Simulation summary

Calculations on the reaction Nb-O + H2O → Nb-OH + H-O of one molecule with one Nb-O bond in amorphous Nb2O5 network (at one typical 2 Å bond of the attacked NbO6 unit, leaving O shared by 2 Nb with a bond angle of 163°, molecule adjacent prior to reaction) with r2SCAN+rVV10 (remark: a learned potential made the glass; other bonds change too) yield a net Bader charge of the niobium atom under attack of 2.87 e, a Bader charge q(O) of the leaving atom of -1.13 e, a QTAIM charge of the molecule's O atom of -1.30 e and a partial charge (Bader) on the transferred H of 0.68 e.